DFT results

Formula & Space group & Case & Functional & Remark & Result \\
\hline
amorphous InGaZnO4 (cooled at 3 K/ps) & - & Zn atom (bonded to 4 O and 1 H; to 5 O without the defect; 1.76 Å from the defect) at interstitial H (charge -1; as H on metal; nearest metals Zn at 1.6 Å, Zn at 1.8 Å, Ga at 2.8 Å, Ga at 3.0 Å and In at 3.1 Å) & r2SCAN & not checked against measurements; a learned potential made the glass; usually not the lowest form at this charge; without the cell's charged background, about 0.2 eV higher per unit of positive charge; with the core hole its sign may differ & initial-state Zn 1s binding-energy shift (relative to its element's mean in the defect-free film) 0.22 eV; initial-state Zn 1s binding-energy shift (relative to the same atom without the defect) 0.04 eV \\
bare Co(0001) & - & MoO2Cl2 adsorbed on a full inhibitor layer of acetic acid (bound by AcOH → C2H3O2* + ½ H2; 6.8 per nm²), 1.47 nm² cell, gas at 10 Pa & transition-state theory on r²SCAN+rVV10 & not checked against measurements; the adsorbed precursor is ionized, so this holds only at about one per cell; with estimated vibrations & log10 of the equilibrium fractional coverage by the intact molecule, ignoring reactions (400 °C) -7.5 \\
trigonal cobalt ditelluride (CoTe$_2$) & P$\bar{3}$m1 & r2SCAN-optimized geometry & HSE06 + Boltzmann transport with a constant mean free path & not checked against measurements; without dispersion, so weakly bound layers or chains may lie too far apart & transverse orbital magnetoresistance Δρ/ρ (averaged over three axes, with field times mean free path at 100 T nm) 0.49 %; transverse orbital magnetoresistance Δρ/ρ (averaged over three axes, with field times mean free path at 1000 T nm) 15 %; longitudinal orbital magnetoresistance Δρ/ρ (averaged over three axes, with field times mean free path at 100 T nm) 0.28 %; longitudinal orbital magnetoresistance Δρ/ρ (averaged over three axes, with field times mean free path at 1000 T nm) 10 % \\
PF3 adsorbed on Mo(110) & - & - & detailed balance with unit sticking on RPBE//rev-vdW-DF2 & the same calculation in rev-vdW-DF2 missed its lab check on binding energies & log10 of the desorption rate constant in s⁻¹ (200 °C) 7.5; log10 of the desorption rate constant in s⁻¹ (300 °C) 9.0; log10 of the desorption rate constant in s⁻¹ (400 °C) 10.0 \\
I substituting for one Si atom at a depth of 5.6 Å in Si-terminated ZrSi$_2$(021) & - & axes c < a < b & BEEF-vdW on rescaled rev-vdW-DF2 geometries & the same calculation in rev-vdW-DF2 missed its lab check on pure metals & substitution energy (I taken from gaseous HI minus ½ H2, Si returned to solid Si) 3.25 eV \\
Hf(HN(CH$_3$)$_2$)(NH$_2$)(ads) on HfN(100) terminated by a mixed Hf/N layer & - & - & rev-vdW-DF2 & this method missed its lab check; the program warned about an electronic state & formation energy (against Hf(s), CH4(g), NH3(g) and H2(g)) 0.71 eV \\
NH$_2$/NH-terminated amorphous Si$_3$N$_4$ (4.3 NH$_2$/nm², 4.3 NH/nm²) & - & reaction N-H* + HfCl4 → N-HfCl3* + HCl at a full inhibitor layer of butanal (bound by butanal → C4H8O*; 0.9 per nm²), 1.16 nm² surface unit cell & optB88-vdW//r²SCAN+rVV10 & not checked against measurements; its edge-sharing tetrahedra may be unusually reactive; one patch of a glass that a learned potential made; the slab has a lower form & reaction energy (from the separated reactants to the adsorbed products) -1.19 eV; reaction energy (from the separated reactants to the separated products) -0.74 eV \\
amorphous oxide of In and Ga in the atomic ratio 1:2 & - & In atom (neighbours O at 2.07, 2.15, 2.19, 2.20, 2.32 and 2.45 Å; nearest metal Ga at 3.00 Å; 4.17 Å from the defect) at an O vacancy (charge +1; the missing O was bonded to 1 In and 3 Ga; nearest metals Ga at 2.1 Å, In at 2.1 Å, Ga at 2.2 Å, Ga at 2.4 Å and Ga at 3.2 Å) & HSE06 on r²SCAN geometries & not checked against measurements; a learned potential made the glass; it may ionize in a larger cell; this method's Ga and In couplings were 30 to 70% too small in two measured radicals; the isotropic part lacks core polarization; this form is never the stable one in HSE06 & isotropic ¹¹⁵In hyperfine coupling 76.5 MHz; principal ¹¹⁵In hyperfine value (smallest in size) 74.8 MHz; principal ¹¹⁵In hyperfine value (middle in size) 75.0 MHz; principal ¹¹⁵In hyperfine value (largest in size) 79.7 MHz \\
gaseous ScCl2 & - & name: scandium dichloride & ωB97X-D3(BJ) & - & zero-point energy 0.053 eV \\
gaseous Al(Me-amd)I2 & - & 10 Pa in 100 Pa of N2, Me-amd: N,N'-dimethylacetamidinate & unimolecular rate theory on r²SCAN-D4//PBE0-D3(BJ) & the same calculation in ωB97M-V missed its lab check on main-group rates & log10 of an upper bound on the total one-step unimolecular decomposition rate in s⁻¹ (100 °C) -20.0; log10 of an upper bound on the total one-step unimolecular decomposition rate in s⁻¹ (200 °C) -12.8; log10 of an upper bound on the total one-step unimolecular decomposition rate in s⁻¹ (300 °C) -8.2; log10 of an upper bound on the total one-step unimolecular decomposition rate in s⁻¹ (400 °C) -4.9; temperature at which an upper bound on the total one-step unimolecular decomposition rate reaches 0.01 s⁻¹ 520 °C \\
cubic magnesium oxide (MgO) & Fm$\bar{3}$m & PKA on the O sublattice, one simulation of a primary knock-on atom with 6 bonds to magnesium, 0 K cell of 184 atoms, launched with 106 eV roughly 3° off [100] and 3° from head-on toward a bonded neighbor, launch line passing 0.1 Å from the magnesium atom 2.1 Å ahead & r²SCAN molecular dynamics & - & kinetic energy of the struck atom (at 2.52 fs) 91.05 eV; kinetic energy of the struck atom (at 3.83 fs) 45.85 eV; kinetic energy of the struck atom (at 5.47 fs) 3.33 eV; kinetic energy of the struck atom (at 8.35 fs) 7.82 eV; kinetic energy of the struck atom (at 12.19 fs) 9.75 eV; kinetic energy of the struck atom (at 18.81 fs) 8.99 eV \\
the (33-65)[1-100] symmetric tilt grain boundary in hcp Ru & - & - & LAK + Landauer transport & the same calculation in r2SCAN missed its lab check & specific resistance 0.550 fΩ m²; mean electron reflection probability 47.6 %; Landauer conductance per area 0.8664 ×10¹⁵ S/m² \\
non-crystalline Hf$_2$Si$_2$O$_5$N$_2$ & - & reaction Si-N + NH3 → Si-NH2 + H-N of one molecule with one Si-N bond, averaged over 3 representative bonds & r²SCAN on r²SCAN+rVV10 geometries & barely checked against measurements; a learned potential made the glass; probably about 0.2 eV too low, to judge by coupled cluster on molecules; the search is unsure in glasses with a metal; at some sites the attacked bond doesn't fully break; at some sites a higher saddle may lie on the way; at some sites it includes the molecule's move from another atom, where it may react more easily & activation barrier (from the molecule's lowest state beside the bond) 3.12 eV \\
surface reaction CH$_3$C(N)CHO_ads → CH$_3$C(N)CO_ads + H_ads on single-crystal Cu(111) & - & - & r²SCAN+rVV10//rev-vdW-DF2 & the same calculation in rev-vdW-DF2 missed its lab check & activation barrier from the adsorbed reactant 0.97 eV \\
interstitial F in amorphous In-Ga oxide (In:Ga = 3:1) & - & at a site where it rests at charge -1 as a fluoride ion, with F bonded to Ga at 1.95 Å, In at 2.33 Å, Fermi level at the conduction band minimum, against ½F2 & r2SCAN & a learned potential made the glass; not checked against measurements; one site in one model & formation energy (charge -1) -2.60 eV \\
entrance-channel complex of the gas-phase WOF$_4$ + HCOOH → WO(HCOO)F$_3$ + HF protolysis & - & multiplicity = 1 & ωB97X-D3(BJ) & - & W-F distance (bond that the reaction breaks) 1.92 Å; W-F Mayer bond order (bond that the reaction breaks) 0.81; H-O distance (bond that the reaction breaks) 0.99 Å; H-O Mayer bond order (bond that the reaction breaks) 0.91; W-O distance (bond that the reaction forms) 2.34 Å; W-O Mayer bond order (bond that the reaction forms) 0.27 \\
a C dangling bond (backed by three Si, a C adatom over a second-layer C) near the interface of nitrided SiO2 on the polar faces of 4H-SiC & - & 0.4 Å into the amorphous SiO2 from interface 1, the Si face, (0001), of 4H-SiC against nitrided SiO2 & HSE06 & one site in one model; this method missed its lab check & effective correlation energy U (charge 0) 0.66 eV \\
4H-silicon carbide & - & Gd dopant on a Si site (Gd$_\text{Si}$), 4H, Si(k) site, q = -1 & HSE06 (partly with r²SCAN force constants) + T-matrix & not checked against measurements; the defect's scattering is probably a little low; a weak resonance can come from the cell's size; from a small supercell, whose images affect the defect strongly & resonant phonon-scattering frequency 3.0 THz \\
a free-standing (101) film of 8 cation layers cut from polar orthorhombic (Pca21) Hf0.5Zr0.5O2 & - & polar axis c, Hf and Zr in alternate planes, with 2 H2O taken up on each face and 1 × (H⁺ taken off on the positive face and H⁺ added on the negative face) per 37 Å² cell & one-shot HSE06 on r²SCAN+rVV10 orbitals and geometries & not checked against measurements; sensitive to the arrangement of H & change in ionisation energy from the bare film (from the bulk band edge, mean of both faces) -0.51 eV \\
Hf$_{0.5}$Zr$_{0.5}$O$_2$ with the monoclinic P21/c structure and 6.25% cationic substitution by Si & - & stress-free, Hf$_{15}$Zr$_{15}$Si$_2$O$_{64}$ SQS supercell, one configuration & r²SCAN+rVV10 & - & effective coordination number of Si 4.4; mean bond length of Si 1.721 Å; effective coordination number of Hf 6.5; mean bond length of Hf 2.117 Å; effective coordination number of Zr 6.5; mean bond length of Zr 2.128 Å \\
bare (110)-oriented tungsten surface & - & surface W atom (bonded to 10 W, and to O and C of the adsorbate; 0.2 Å above the adsorbate-free surface's top heavy atom) beside intact adsorbed CO2, areal coverage of 0.88 per square nanometer & r²SCAN+rVV10 & at best metastable, as a reacted form is lower & shortest bond length W-W 2.70 Å; longest bond length W-W 3.24 Å; bond length W-O (to the adsorbate) 2.10 Å; bond length W-C (to the adsorbate) 2.35 Å \\
gas-phase abstraction reaction of Zn(C$_2$H$_5$)$_2$ with OH to give Zn(CH$_3$CH)(C$_2$H$_5$) and H$_2$O & - & - & ωB97X-D3(BJ) & - & Hirshfeld charge on the Zn in the first product 0.45 e; O-H distance (new bond in the second product) 0.96 Å; O-H Mayer bond order (new bond in the second product) 1.00; Hirshfeld charge on the O in the second product -0.33 e \\
isolated Sc⁰–Ag⁰ atom pair & - & lowest state found, E(AB) − E(A) − E(B) & scalar-relativistic ωB97M-V & not checked against measurements & interaction energy (1.2 Å apart) 53.14 eV; interaction energy (1.3 Å apart) 34.96 eV; interaction energy (1.4 Å apart) 22.99 eV; interaction energy (1.5 Å apart) 15.10 eV; interaction energy (1.6 Å apart) 9.880 eV; interaction energy (1.8 Å apart) 4.075 eV \\
anatase-phase TiO$_2$ in which 1 La and 1 Ta replace Ti atoms in a cell of 8 formula units & - & space group P1, lowest-energy configuration sampled, fully relaxed at zero pressure, a ≤ b in the parent anatase frame, single domain, strain held fixed, 0 K & PBEsol & the same calculation in r2SCAN+rVV10 missed its lab check; the cell is polar, so this may be a frozen ferroelectric's response & lowest principal static permittivity 25.3; middle principal static permittivity 47.8; highest principal static permittivity 52.8 \\